Within DFT-LDA, ordered Ba₀.₅Sr₀.₂₅Ca₀.₂₅ [P4mm, No. 99] is found to have a density of states within about 0.4 eV of the Fermi energy of 1.121 states/eV per atom.
Ag₄Si [Cc, No. 9] was studied in r2SCAN meta-GGA (remark: doubtful), where its density of states within about 0.4 eV of the Fermi energy equals 0.128 states/eV per atom.
A neutral cobalt vacancy defect in CeCo₂P₂ [I4/mmm, No. 139] (25-atom cell) was studied in DFT (PBEsol), where its density of states within about 0.4 eV of the Fermi energy equals 1.331 states/eV per atom, its spin polarization near the Fermi level equals -4.95 %, its total spin moment m_s of the cell equals 4.593 Bohr magnetons and its max. atomic spin moment m_s equals 0.713 Bohr magnetons.
Within DFT (PBEsol), a copper-for-cobalt substitution in Co₂HfSi₂ [I4/mmm, No. 139] (1 in 10) is found to have a density of states within about 0.4 eV of the Fermi energy of 0.578 states/eV per atom.
A strontium-for-barium substitution in BaCaZn [P4/mmm, No. 123] (12.5% Sr) was studied in DFT (PBEsol), where its density of states within about 0.4 eV of the Fermi energy equals 0.913 states/eV per atom.
Within r2SCAN+SOC, Hf substituting for Ti in Ti3AuC [Pm-3m] (1 in 21) is found to have a density of states within about 0.4 eV of the Fermi energy of 0.585 states/eV per atom.
VNiSi [Pnma] was studied in HISS, where its density of states within about 0.4 eV of the Fermi energy equals 0.461 states/eV per atom.
An indium-for-zinc substitution in Zr₃Zn₄Se [I4/mcm, No. 140] (1 in 16) was studied in HSE06 hybrid DFT, where its density of states within about 0.4 eV of the Fermi energy equals 0.415 states/eV per atom.
Zn substituting for Cu in MnCo2CuN [P2/m] (1 in 6) was studied in HSE06 hybrid DFT, where its density of states within about 0.4 eV of the Fermi energy equals 0.192 states/eV per atom, its spin polarization near the Fermi level equals -51.60 %, its total spin moment m_s of the cell equals 43.16 Bohr magnetons and its max. atomic spin moment m_s equals 3.588 Bohr magnetons.
The neutral antimony self-interstitial in CaHfAg₂Sb₄ [P4mm, No. 99] (32-atom cell) was studied in DFT (PBEsol), where its density of states within about 0.4 eV of the Fermi energy equals 0.372 states/eV per atom.
D022 titanium trialuminide was studied in DFT-LDA, where its density of states within about 0.4 eV of the Fermi energy equals 0.456 states/eV per atom.
Within r2SCAN meta-GGA, Mo₃PtSe₃STe₄ [Cm, No. 8] is found to have a density of states within about 0.4 eV of the Fermi energy of 0.318 states/eV per atom and a formation energy referenced to the R3m phases of Mo₃PtS₄Te₄ and Mo₃PtSe₄Te₄ of 2.305 meV/atom.
An arsenic-for-nitrogen substitution (site 4 of 4) in YSc₆N₇ [Immm, No. 71] (1 in 14) was studied in DFT (PBEsol), where its density of states within about 0.4 eV of the Fermi energy equals 0.075 states/eV per atom.
Within DFT (PBEsol), YScPd [Pnma, No. 62] is found to have a density of states within about 0.4 eV of the Fermi energy of 1.071 states/eV per atom, a G_Hill of 23.34 GPa, an E_Hill of 63.78 GPa, a Hill-averaged Poisson ratio of 0.366, a longitudinal sound velocity v_l (polycrystalline) of 4.284 km s⁻¹ and a S-wave velocity of the polycrystalline material of 1.967 km s⁻¹.
Within MS0, a neutral V-on-W antisite in V3W [P4/mmm] (32-atom cell) is found to have a density of states within about 0.4 eV of the Fermi energy of 1.383 states/eV per atom.
A cobalt-for-nickel substitution in Zr₅NiSb₃ [P6₃/mcm, No. 193] (1 in 4) was studied in HISS (remark: doubtful: the cells may be in different spin or electronic states, so their differences needn't come from the stated change), where its density of states within about 0.4 eV of the Fermi energy equals 0.461 states/eV per atom.
Within LDA (VWN), a rhodium-for-cobalt substitution in Cr₂Co [I4/mmm, No. 139] (1 in 9) is found to have a density of states within about 0.4 eV of the Fermi energy of 1.019 states/eV per atom.
Within TM, a neutral N interstitial in RhCu7 [Fm-3m] (32-atom cell) is found to have a density of states within about 0.4 eV of the Fermi energy of 0.395 states/eV per atom.
La₅CoAu₂ [Pbam, No. 55] was studied in MVS, where its density of states within about 0.4 eV of the Fermi energy equals 1.024 states/eV per atom.
Within AM05, Y6Ga2Al [P-62m] is found to have a density of states within about 0.4 eV of the Fermi energy of 1.311 states/eV per atom.
An aluminum-for-zinc substitution (site 4 of 4) in Ir₃Zn₇ [P1̄, No. 2] (1 in 21) was studied in HSE06 hybrid DFT, where its density of states within about 0.4 eV of the Fermi energy equals 0.245 states/eV per atom.
Within DFT-LDA, a neutral Sc-on-In antisite (4-fold site) in ScIn2S4 [Imma] (28-atom cell) is found to have a density of states within about 0.4 eV of the Fermi energy of 0.390 states/eV per atom.
Within DFT (PBEsol), Ag₃Cu₂ [R3̄m, No. 166] is found to have a density of states within about 0.4 eV of the Fermi energy of 0.288 states/eV per atom.
Within DFT (PBEsol), Ba₆PdAg₅ [C2/m, No. 12] is found to have a density of states within about 0.4 eV of the Fermi energy of 0.769 states/eV per atom.
Ir substituting for Si in Hf3Si2 [P4/mbm] (1 in 12) was studied in rev-vdW-DF2, where its density of states within about 0.4 eV of the Fermi energy equals 0.703 states/eV per atom.
Within DFT (PBEsol), Ge substituting for Pd in VPd3 [Pm-3m] (1 in 24) (remark: doubtful) is found to have a density of states within about 0.4 eV of the Fermi energy of 0.994 states/eV per atom and a total spin moment m_s of the cell of 12.81 Bohr magnetons.
Within MS1, WRh3 [P63/mmc] is found to have a density of states within about 0.4 eV of the Fermi energy of 0.677 states/eV per atom.
Within DFT (PBEsol), a manganese-for-vanadium substitution in Ti₂VFe [P4/mmm, No. 123] (1 in 8) is found to have a density of states within about 0.4 eV of the Fermi energy of 0.988 states/eV per atom.
ZrTaNb₂ [P4/mmm, No. 123] was studied in mBEEF, where its density of states within about 0.4 eV of the Fermi energy equals 1.463 states/eV per atom.
La₂Y₂BiSb [Imma, No. 74] was studied in optB88-vdW, where its density of states within about 0.4 eV of the Fermi energy equals 1.047 states/eV per atom.
Within r2SCAN meta-GGA, a nickel-for-zinc substitution (next to 6 La and 3 Mg) in MgLaZn [P31m, No. 157] (1 in 9) is found to have a density of states within about 0.4 eV of the Fermi energy of 0.808 states/eV per atom.
A cadmium-for-indium substitution in Ag₉ZnIn₂ [P4/mmm, No. 123] (1 in 4) was studied in r2SCAN+rVV10, where its density of states within about 0.4 eV of the Fermi energy equals 0.281 states/eV per atom.